We ran GGA-PBEsol on a single Ta adatom at an A step (with a square microfacet) of Pd(111) (remark: the same calculation in r2SCAN+rVV10 missed its lab check on barriers; the adatom is metastable, as it's lower once it enters or rearranges the surface) and found that its hop barrier on the terrace at the top of the step is 0.121 eV, its barrier to adatom hopping along the ascending step edge, on the lower terrace side is 0.870 eV, its Ea for step descent by hopping (initial state at the upper step edge) is 1.747 eV, its step-edge (Ehrlich–Schwoebel) barrier for interlayer hopping, descent saddle minus terrace saddle is 1.626 eV, its step-edge exchange barrier for downward transport, referenced to the adatom at the upper edge is 0.290 eV and its Ehrlich–Schwöbel barrier via atomic exchange (saddle-point energy at the step minus that on the terrace) is 0.169 eV.

We ran GGA-PBEsol on a single adatom of Cu at a step of type A (square microfacet) on Ag(111) (remark: the same calculation in r2SCAN+rVV10 missed its lab check on barriers) and found that its hop barrier on the terrace at the top of the step is 0.090 eV, its barrier to adatom hopping along the ascending step edge, on the lower terrace side is 0.432 eV, its Ea for step descent by hopping (initial state at the upper step edge) is 0.535 eV, its step-edge (Ehrlich–Schwoebel) barrier for interlayer hopping, descent saddle minus terrace saddle is 0.440 eV, its step-edge exchange barrier for downward transport, referenced to the adatom at the upper edge is 0.307 eV and its Ehrlich–Schwöbel barrier via atomic exchange (saddle-point energy at the step minus that on the terrace) is 0.211 eV.

When Al/Al(111), single adatom at a B-type step with alternating Al and Ta edge atoms is calculated with r²SCAN+rVV10 (remark: this method missed its lab check on barriers; the added element's arrangement is assumed), the hop barrier on the terrace at the top of the step is 0.003 eV, the barrier to adatom hopping along the ascending step edge, on the lower terrace side is 0.460 eV, the Ea for step descent by hopping (initial state at the upper step edge) is 0.234 eV, the step-edge (Ehrlich–Schwoebel) barrier for interlayer hopping, descent saddle minus terrace saddle is -0.121 eV, the step-edge exchange barrier for downward transport, referenced to the adatom at the upper edge is 0.120 eV and the Ehrlich–Schwöbel barrier via atomic exchange (saddle-point energy at the step minus that on the terrace) is -0.235 eV.

We ran RPBE on a single Mn adatom at a close-packed step on the Rh(100) surface (remark: the same calculation in r2SCAN+rVV10 missed its lab check on barriers) and found that its hop barrier on the terrace at the top of the step is 0.605 eV, its barrier to adatom hopping along the ascending step edge, on the lower terrace side is 0.443 eV, its Ea for step descent by hopping (initial state at the upper step edge) is 0.924 eV, its step-edge (Ehrlich–Schwoebel) barrier for interlayer hopping, descent saddle minus terrace saddle is 0.396 eV, its step-edge exchange barrier for downward transport, referenced to the adatom at the upper edge is 1.036 eV and its Ehrlich–Schwöbel barrier via atomic exchange (saddle-point energy at the step minus that on the terrace) is 0.509 eV.

We ran GGA-PBEsol on one Cu adatom at the triangular-microfaceted B step of the Mg(0001) surface (remark: the same calculation in r2SCAN+rVV10 missed its lab check on barriers; the adatom is metastable, as it's lower once it enters or rearranges the surface) and found that its hop barrier on the terrace at the top of the step is 0.020 eV, its barrier to adatom hopping along the ascending step edge, on the lower terrace side is 0.260 eV, its Ea for step descent by hopping (initial state at the upper step edge) is 0.383 eV, its step-edge (Ehrlich–Schwoebel) barrier for interlayer hopping, descent saddle minus terrace saddle is 0.267 eV, its step-edge exchange barrier for downward transport, referenced to the adatom at the upper edge is 0.001 eV and its Ehrlich–Schwöbel barrier via atomic exchange (saddle-point energy at the step minus that on the terrace) is -0.115 eV.

We ran r²SCAN+rVV10 on a single Ni adatom at a close-packed step on the Au(100) surface (remark: this method missed its lab check on barriers) and found that its hop barrier on the terrace at the top of the step is 0.919 eV, its barrier to adatom hopping along the ascending step edge, on the lower terrace side is 0.604 eV, its Ea for step descent by hopping (initial state at the upper step edge) is 1.109 eV, its step-edge (Ehrlich–Schwoebel) barrier for interlayer hopping, descent saddle minus terrace saddle is 0.176 eV, its step-edge exchange barrier for downward transport, referenced to the adatom at the upper edge is 0.337 eV and its Ehrlich–Schwöbel barrier via atomic exchange (saddle-point energy at the step minus that on the terrace) is -0.595 eV.

When a single Sb adatom at a close-packed step on the Ni(100) surface is calculated with RPBE (remark: the same calculation in r2SCAN+rVV10 missed its lab check on barriers), the hop barrier on the terrace at the top of the step is 0.745 eV, the barrier to adatom hopping along the ascending step edge, on the lower terrace side is 0.360 eV, the Ea for step descent by hopping (initial state at the upper step edge) is 1.064 eV, the step-edge (Ehrlich–Schwoebel) barrier for interlayer hopping, descent saddle minus terrace saddle is 0.380 eV, the step-edge exchange barrier for downward transport, referenced to the adatom at the upper edge is 0.889 eV and the Ehrlich–Schwöbel barrier via atomic exchange (saddle-point energy at the step minus that on the terrace) is 0.205 eV.

When a single Au adatom at a close-packed step of Pt(100) is calculated with RPBE (remark: the same calculation in r2SCAN+rVV10 missed its lab check on barriers), the hop barrier on the terrace at the top of the step is 0.492 eV, the barrier to adatom hopping along the ascending step edge, on the lower terrace side is 0.331 eV, the Ea for step descent by hopping (initial state at the upper step edge) is 0.444 eV, the step-edge (Ehrlich–Schwoebel) barrier for interlayer hopping, descent saddle minus terrace saddle is -0.090 eV, the step-edge exchange barrier for downward transport, referenced to the adatom at the upper edge is 1.171 eV and the Ehrlich–Schwöbel barrier via atomic exchange (saddle-point energy at the step minus that on the terrace) is 0.638 eV.

When a single Al adatom at a close-packed step of Nb(110) is calculated with r²SCAN+rVV10 (remark: this method missed its lab check on barriers; the program warned about an electronic state; the slab's magnetism may be an artefact), the hop barrier on the terrace at the top of the step is 0.262 eV, the Ea for step descent by hopping (initial state at the upper step edge) is 0.975 eV, the step-edge (Ehrlich–Schwoebel) barrier for interlayer hopping, descent saddle minus terrace saddle is 0.683 eV, the step-edge exchange barrier for downward transport, referenced to the adatom at the upper edge is 0.318 eV and the Ehrlich–Schwöbel barrier via atomic exchange (saddle-point energy at the step minus that on the terrace) is 0.025 eV.

We ran RPBE on a single adatom of Pd at a step of type A (square microfacet) on Cu(111) (remark: the same calculation in r2SCAN+rVV10 missed its lab check on barriers) and found that its hop barrier on the terrace at the top of the step is 0.051 eV, its barrier to adatom hopping along the ascending step edge, on the lower terrace side is 0.341 eV, its Ea for step descent by hopping (initial state at the upper step edge) is 0.675 eV, its step-edge (Ehrlich–Schwoebel) barrier for interlayer hopping, descent saddle minus terrace saddle is 0.586 eV, its step-edge exchange barrier for downward transport, referenced to the adatom at the upper edge is 0.273 eV and its Ehrlich–Schwöbel barrier via atomic exchange (saddle-point energy at the step minus that on the terrace) is 0.184 eV.